When a V atom (in ClHO2V; bonded to 2 O and Cl, and to O of the surface) of the adsorbed product of the step O-VOCl2* + H2O → O-VOCl(OH)* + HCl (earlier: VOCl3 binds at O-H and loses Cl as HCl) on α-cristobalite SiO2(101) surface with 4.9 single silanol groups per nm² (adsorption density 0.61 nm⁻²) is calculated with r2SCAN ΔSCF on r2SCAN+rVV10 geometries (remark: not checked against measurements; the product may have lower forms; less sure for a transition metal in a compound), the initial-state part of the V 2p3/2 shift (relative to V bonded to O and 3 Cl in gaseous VOCl3) is -0.40 eV.